Simulation summary

Crystal  Space group  System  Functional  Remark  Result  measured
Zn3S2Te  P3m1  -  PET-OMAD-S (machine-learned potential)  -  wavenumber of the lowest-lying optical phonon at the Brillouin zone centre (negative if imaginary) 44.09 cm⁻¹  -
BAl2As2Sb  Imm2  -  MACE-MPA-0+D3(BJ) (machine-learned potential)  -  wavenumber of the lowest-lying optical phonon at the Brillouin zone centre (negative if imaginary) 93.11 cm⁻¹  -
Au3Pb  Pmmn  -  PET-MAD-S 1.6 (machine-learned potential)  -  wavenumber of the lowest-lying optical phonon at the Brillouin zone centre (negative if imaginary) 16.89 cm⁻¹  -
ordered FeGe0.25Si0.75  R3  -  PBEsol  -  wavenumber of the lowest-lying optical phonon at the Brillouin zone centre (negative if imaginary) 176.9 cm⁻¹  -
8H-ZnS  P63mc  -4.5% biaxial strain in the (0001) plane, other dimensions held  PBEsol  -  wavenumber of the lowest-lying optical phonon at the Brillouin zone centre (negative if imaginary) 29.19 cm⁻¹; average ε_∞ 6.096; static refractive index n(0) averaged over directions 2.469; linear birefringence (e-ray index minus o-ray index) 0.060  unstrained ZnS (phase not stated): electronic permittivity = 5.13; unstrained ZnS (sphalerite, F-43m): refractive index = 2.37 (at 589 nm); unstrained ZnS (wurtzite, P63mc): size of the birefringence = 0.004 (single crystal, at 1400 nm)
MgSnN2  P3m1  (0001)-plane biaxial strain: -2%  PBE  -  wavenumber of the lowest-lying optical phonon at the Brillouin zone centre (negative if imaginary) 119.3 cm⁻¹  -
rutile SnO2  P4_2/mnm  -  MACE-MPA-0+D3(BJ) (machine-learned potential)  -  wavenumber of the lowest-lying optical phonon at the Brillouin zone centre (negative if imaginary) 99.14 cm⁻¹  -
rhombohedral BaTiO3  R3m  -  LDA  doubtful  wavenumber of the lowest-lying optical phonon at the Brillouin zone centre (negative if imaginary) 173.4 cm⁻¹; linear birefringence (e-ray index minus o-ray index) -0.066  BaTiO3 (tetragonal, P4mm): size of the birefringence = 0.055 (single crystal, at 589 nm, 298 K)
ZrPtS2Se2  -  sheet, +1.5% biaxial strain in its plane  PBEsol  -  wavenumber of the lowest-lying optical phonon at the Brillouin zone centre (negative if imaginary) 71.84 cm⁻¹  -
Pb2ZrTiO6  Pmm2  (001)-plane biaxial strain: +1%  r2SCAN  -  wavenumber of the lowest-lying optical phonon at the Brillouin zone centre (negative if imaginary) -59.57 cm⁻¹  -
hexagonal diamond Si  P6_3/mmc  -  PET-MAD-S 1.6 (machine-learned potential)  -  wavenumber of the lowest-lying optical phonon at the Brillouin zone centre (negative if imaginary) 118.9 cm⁻¹  -
Cs2PdCl4  P4/mmm  on the lattice of Tl2PdCl4  MACE-MPA-0 (machine-learned potential)  -  wavenumber of the lowest-lying optical phonon at the Brillouin zone centre (negative if imaginary) 64.82 cm⁻¹  -